Simulation summary

- Zr6RuC in P-1: MACE-MPA-0 (machine-learned potential) K0 116 GPa
- PdY₂Si in P2₁/m, monoclinic: DFT-r2SCAN mass per unit volume 5.710 g/cm^3, mean nearest-neighbor separation 2.813 Å, lattice parameter a 5.816 Å, cell parameter along the b axis 4.257 Å, unit-cell parameter c 7.823 Å, angle β between the conventional lattice vectors a and c 110.3 degrees
- VHf2TaSi4 in Pmmm: r2SCAN+rVV10 density of states N(E) averaged over approximately EF ± 0.2 eV 0.451 states/eV per atom
- ordered Ga₀.₈₇₅Al₀.₁₂₅Te₀.₂₅Se₀.₇₅ in P3m1, trigonal, at 4 GPa: rev-vdW-DF2 cell volume per atom 23.8 Å³ per atom